First-principles data

We ran r2SCAN0 on tetragonal Cs3Sr2Br2Cl5 (I4/mmm, no. 139) and found that its computed smallest direct gap is 6.86 eV, its mass density is 3.23 g/cm3 and its energy above the convex hull of competing phases is 9 meV/atom.
We ran DFT-PBE on cubic Ca2Ir6B (Fm-3m, no. 225) and found that its mass density is 14.91 g/cm3, its energy above the convex hull of competing phases is 224 meV/atom, its atomisation energy per atom is 6.22 eV atom⁻¹ and its electronic density of states at the Fermi level N(E_F) is 0.82 per eV per atom.